DFT results

r²SCAN gives Ir2Ru3Nb3 [Pmmm, No. 47] a permittivity at 633 nm (ε1) of 5.9 and a permittivity at 633 nm (ε2) of 34.
r²SCAN predicts that Ga9Pt2Sr3 [Immm, No. 71] has a permittivity at 633 nm (ε1) of -3.8 and a permittivity at 633 nm (ε2) of 21.
r²SCAN gives Al4ZnSc5 [P4/mmm, No. 123] a permittivity at 633 nm (ε1) of -0.75 and a permittivity at 633 nm (ε2) of 29.
r²SCAN predicts that ordered MgHf0.5Ti0.5Rh2 [P4/mmm, No. 123] has a permittivity at 633 nm (ε1) of -2.9 and a permittivity at 633 nm (ε2) of 11.